Computed values

[optB86b-vdW] 1T-vanadium(IV) sulfide, under +2.25% shear between [11-20] and [0001]: net magnetic moment μ = 0.19 μB per atom